Zn2BeTe3 (zinc beryllium telluride) [Imm2], (010) slab by r2SCAN meta-GGA → surface energy 0.34 J m-2